DFT results

r2SCAN+rVV10 predicts that CaGeSe2 (space group P21/c) has a ρ_calc of 4.43 g/cm³, an E_compound − E_competing phases of 33 meV/atom and a cohesive energy of 4.18 eV per atom. r2SCAN+U gives CaTi2O4-type triiron tetraoxide a ρ_calc of 5.56 g/cm³ and an E_compound − E_competing phases of 91 meV/atom. In experiments on Fe3O4 (Fd-3m), the density is 5.2 g/cm³ (293 K). GGA-PBEsol gives Cs24Pr7AlO24 (space group Cm) a ρ_calc of 5.04 g/cm³ and an E_compound − E_competing phases of 72 meV/atom. r2SCAN meta-GGA gives Zr32C31 (space group Pm-3m) a ρ_calc of 6.53 g/cm³, an E_compound − E_competing phases of 0 meV/atom, a cohesive energy of 7.64 eV per atom and an electronic DOS g(EF) of 0.14 per eV per atom. r2SCAN meta-GGA predicts that tantalum(II) oxide (space group Pm-3m) has a ρ_calc of 13.17 g/cm³, an E_compound − E_competing phases of 23 meV/atom, a cohesive energy of 7.56 eV per atom and an electronic DOS g(EF) of 0.27 per eV per atom. r2SCAN meta-GGA gives spinel CdGa2O4 (space group Fd-3m) a ρ_calc of 6.57 g/cm³, an E_compound − E_competing phases of -12 meV/atom and a cohesive energy of 4.45 eV per atom. Measurements on it find a density of 6.62 g/cm³ (spinel, X-ray density). r2SCAN meta-GGA predicts that indium mononitride has a ρ_calc of 6.86 g/cm³, an E_compound − E_competing phases of -92 meV/atom and a cohesive energy of 3.69 eV per atom. Measurements on it find a density of 6.88 g/cm³ (wurtzite, 300 K) and a cohesive energy of 3.86 eV per atom (heats of formation). r2SCAN meta-GGA gives ZrMnFe (space group Amm2) a ρ_calc of 7.16 g/cm³, an E_compound − E_competing phases of 44 meV/atom, a cohesive energy of 4.67 eV per atom and an electronic DOS g(EF) of 0.60 per eV per atom. r2SCAN+rVV10 predicts that CdIBr (space group R3m) has a ρ_calc of 5.47 g/cm³, an E_compound − E_competing phases of 16 meV/atom and a cohesive energy of 2.29 eV per atom. r2SCAN meta-GGA gives Pb7Ti8SiO24 (space group Cm) a ρ_calc of 7.06 g/cm³, an E_compound − E_competing phases of 111 meV/atom and a cohesive energy of 5.78 eV per atom. r2SCAN+rVV10 predicts that VSe2Br2 (space group P-1) has a ρ_calc of 4.44 g/cm³ and a cohesive energy of 3.40 eV per atom. r2SCAN+rVV10 predicts that BeCdSn2P4 (space group I-4) has a ρ_calc of 4.49 g/cm³, an E_compound − E_competing phases of 24 meV/atom and a cohesive energy of 3.50 eV per atom. r2SCAN+U gives kotoite-type trinickel diborate a ρ_calc of 4.86 g/cm³ and an E_compound − E_competing phases of -11 meV/atom. r2SCAN meta-GGA predicts that Al7Ti8NbN16 (space group P-1) has a ρ_calc of 5.07 g/cm³, an E_compound − E_competing phases of 210 meV/atom, a cohesive energy of 6.11 eV per atom and an electronic DOS g(EF) of 0.32 per eV per atom. r2SCAN meta-GGA gives Ti3Ta2C4 (space group C2/m) a ρ_calc of 8.84 g/cm³, an E_compound − E_competing phases of 35 meV/atom, a cohesive energy of 7.58 eV per atom and an electronic DOS g(EF) of 0.28 per eV per atom. r2SCAN meta-GGA predicts that YPt5 (space group P6/mmm) has a ρ_calc of 16.33 g/cm³, an E_compound − E_competing phases of -20 meV/atom, a cohesive energy of 6.16 eV per atom and an electronic DOS g(EF) of 0.66 per eV per atom.